Cs2BaSnI6 (space group P4/m, #83), on the lattice of Cs2PbSnI6 by HSE06@PBE -> theoretical smallest direct gap 2.059 eV
CoPt3GeSi3 (space group Pm, #6), +2% biaxial strain in the (010) plane, other dimensions held by r²SCAN+rVV10 -> density of states within about 0.2 eV of the Fermi level 0.285 states/eV per atom, energy relative to the unstrained cell 14.90 meV/atom, mean in-plane stress, positive in tension 7.957 GPa